Calculated properties

formula  space group  system  functional  remark  surface energy [J/m²]
Ti₈Ge₁₆O₄₇Se  P1  (11̄0) slab  DFT-r2SCAN  -  0.69
orthorhombic Ca₃AsN  -  (001) slab  DFT-r2SCAN  may be polar  1.11
Zn₃BeTe₄  P4̄3m  (110) slab  DFT-r2SCAN  -  0.33
Ba2Sr2CuAsS3  P63/mmc  (10-16) surface  DFT-r2SCAN  -  0.73
KMgBi  Pnma  (101) slab  DFT-r2SCAN  -  0.30
Cs₂Li₄SrGe₂₄P₂₄  P4/m  (110) slab  r2SCAN+rVV10  perhaps lowered by a distortion  0.39
MgPt₃Al₄  R3̄m  (101̄1) slab  DFT-r2SCAN  -  1.27
GaAl₃Te₅  R32  (022̄1) slab  r2SCAN+rVV10  may be polar  0.39
Mn3SnBi  R-3m  (0001) surface  DFT-r2SCAN  -  0.43
Ta₄Co₃Au₂  I4/mmm  (110) slab  DFT-r2SCAN  -  2.25
Ni₃Mn₃V₄O₁₆  C222₁  (001) slab  r2SCAN+U  may be polar  1.05
Be₃MoN₄  Pmn2₁  (120) slab  DFT-r2SCAN  -  1.08